We ran r2SCAN+rVV10 on wurtzite Al0.75Sc0.25N with 12.5% La on the cation sublattice (stress-free, one quasi-random Al30Sc12La6N48 cell, uniform polarization reversal through the layered hexagonal structure) (remark: not checked against measurements) and found that its switching barrier is 169.5 meV per formula unit, its energy of the reversed state relative to the start, with the dopants left in place is 17.7 meV per formula unit and its spontaneous polarization (half the charge switched along c) is 107.0 μC/cm².